r²SCAN gives CaLaTi2O6 [Fm-3m] (on the lattice of CaLaRu2O6) a N(E) within ~0.2 eV of EF of 0.267 states/eV per atom.
LAK gives indium monoantimonide [P-6m2] a N(E) within ~0.2 eV of EF of 0.500 states/eV per atom.
GGA-PBE predicts that PdAuPb4Sb4 [C222] (on the lattice of PdAuSn4Sb4) has a N(E) within ~0.2 eV of EF of 0.492 states/eV per atom.
DFT-LDA predicts that Nb2AlC MAX phase [P63/mmc] has a N(E) within ~0.2 eV of EF of 0.404 states/eV per atom.
PBE+D3(BJ) predicts that WTiSe2Te2 [P-6m2] has a N(E) within ~0.2 eV of EF of 0.517 states/eV per atom.
GGA-PBE predicts that a sheet of chromium diselenide (+2% uniaxial strain in its plane, at right angles to a shortest lattice vector) has a N(E) within ~0.2 eV of EF of 0.777 states/eV per atom, a spin polarization around the Fermi energy of 84.73 %, a largest single-site spin moment (m_max) of 2.369 μ_B, an E_strain of 2.136 meV per atom and an in-plane uniaxial stress (+ tensile, − compressive) of 0.947 N/m.
DFT-LDA predicts that PbSiCSn [Pmm2] (remark: doubtful) has a N(E) within ~0.2 eV of EF of 0.288 states/eV per atom and a ⟨vF⟩ of 7.202 10⁵ m/s.
GGA-PBEsol predicts that PdInSn2 [P-3m1] (+1.2% biaxial strain in the (10-10) plane) has a N(E) within ~0.2 eV of EF of 0.403 states/eV per atom, a ⟨vF⟩ of 7.483 10⁵ m/s, an E_strain of 1.157 meV per atom and an average in-plane normal stress (+ tensile, − compressive) of 0.917 GPa.
PBE+rVV10L gives FeB-type titanium monosilicide (+1% uniaxial strain along [010]) a N(E) within ~0.2 eV of EF of 0.301 states/eV per atom, an E_strain of 0.828 meV per atom and a stress along the uniaxial loading direction (positive for tension) of 2.089 GPa.
r²SCAN predicts that Zr2CSn MAX phase [P63/mmc] (+0.75% biaxial strain in the (0001) plane) has a N(E) within ~0.2 eV of EF of 0.367 states/eV per atom, an E_strain of 1.513 meV per atom and an average in-plane normal stress (+ tensile, − compressive) of 1.920 GPa.
GGA-PBEsol gives Ta4NbN5 [Amm2] (-3% biaxial strain in the (001) plane, other dimensions held) (remark: doubtful) a N(E) within ~0.2 eV of EF of 0.061 states/eV per atom.
r²SCAN predicts that Ti2SeTe3 [P3m1] (on the lattice of Mo2SeTe3) has a N(E) within ~0.2 eV of EF of 0.520 states/eV per atom.
GGA-PBEsol gives RuCoNiSi6 [P3m1] (+3% biaxial strain in the (0001) plane) a N(E) within ~0.2 eV of EF of 0.375 states/eV per atom, an E_strain of 20.67 meV per atom and an average in-plane normal stress (+ tensile, − compressive) of 7.459 GPa.
DFT-LDA gives Hf4PtMg [C2/m] a N(E) within ~0.2 eV of EF of 0.657 states/eV per atom.
GGA-PBE gives RuPdGe [P4/nmm] a N(E) within ~0.2 eV of EF of 1.238 states/eV per atom and a spin polarization around the Fermi energy of -0.02 %.
DFT-LDA gives SrCaNb2O6 [P4/mmm] a N(E) within ~0.2 eV of EF of 0.235 states/eV per atom.
revPBE gives Fe3CoB4 [Imm2] (+0.5% uniaxial strain along [100]) a N(E) within ~0.2 eV of EF of 0.515 states/eV per atom, a spin polarization around the Fermi energy of -58.00 % and a largest single-site spin moment (m_max) of 1.728 μ_B.
r²SCAN gives Cu6GaPb [Pmm2] (-2% uniaxial strain along [100]) a N(E) within ~0.2 eV of EF of 0.278 states/eV per atom.
LDA (VWN) predicts that WCrN2 [P3m1] has a N(E) within ~0.2 eV of EF of 0.505 states/eV per atom, a ⟨vF⟩ of 2.583 10⁵ m/s, a spin polarization around the Fermi energy of 39.97 % and a largest single-site spin moment (m_max) of 1.489 μ_B.
vdW-DF predicts that CaAu5 [F-43m] (-2% biaxial strain in the (111) plane) has a N(E) within ~0.2 eV of EF of 0.319 states/eV per atom.
PBE+D3(BJ) gives Na2Ga2Se3Te [P3m1] (on the lattice of In2Ga2Se3Te) a N(E) within ~0.2 eV of EF of 0.832 states/eV per atom.
DFT-LDA gives RuPtNi6 [Pmm2] a N(E) within ~0.2 eV of EF of 1.893 states/eV per atom, a spin polarization around the Fermi energy of -8.79 % and a largest single-site spin moment (m_max) of 0.569 μ_B.
GGA-PBE gives YTlGe [Cmcm] a N(E) within ~0.2 eV of EF of 0.510 states/eV per atom.
GGA-PBEsol predicts that MnCo7 [P4/mmm] (+1% biaxial strain in the (001) plane) has a N(E) within ~0.2 eV of EF of 1.276 states/eV per atom, a spin polarization around the Fermi energy of -60.77 %, a largest single-site spin moment (m_max) of 2.823 μ_B, an E_strain of 0.916 meV per atom and an average in-plane normal stress (+ tensile, − compressive) of 1.535 GPa.
rVV10 gives PbMgSe2 [P-6m2] (remark: doubtful) a N(E) within ~0.2 eV of EF of 0.289 states/eV per atom.
LAK predicts that CaAgAs [P63/mmc] (on the lattice of SrAgAs) has a N(E) within ~0.2 eV of EF of 0.006 states/eV per atom.
GGA-PBEsol gives LiInAuSn [F-43m] a N(E) within ~0.2 eV of EF of 0.449 states/eV per atom and a ⟨vF⟩ of 8.716 10⁵ m/s.
rev-vdW-DF2 predicts that NbSeTe [P-6m2] has a N(E) within ~0.2 eV of EF of 1.097 states/eV per atom.
GGA-PBE gives MoCuCo2 [P4/mmm] a N(E) within ~0.2 eV of EF of 1.111 states/eV per atom and a ⟨vF⟩ of 2.598 10⁵ m/s.
optB88-vdW gives molybdenum a N(E) within ~0.2 eV of EF of 0.627 states/eV per atom and a ⟨vF⟩ of 8.231 10⁵ m/s.
PW91 predicts that PdAu5Sn2 [Pmm2] has a N(E) within ~0.2 eV of EF of 0.288 states/eV per atom.
GGA-PBEsol gives TiSnTe4 [P3m1] a N(E) within ~0.2 eV of EF of 0.595 states/eV per atom.